Computed values

Task: estimate the r2SCAN+rVV10 result for PbY₅Te₄ in I4/m, tetragonal.
Answer: imaginary dielectric function ε2 (interband only) at 0.5 eV 16, imaginary dielectric function ε2 (interband only) at 0.75 eV 4.3, imaginary dielectric function ε2 (interband only) at 1 eV 2.1, imaginary dielectric function ε2 (interband only) at 1.25 eV 2.0, imaginary dielectric function ε2 (interband only) at 1.5 eV 2.9 and imaginary dielectric function ε2 (interband only) at 2 eV 8.0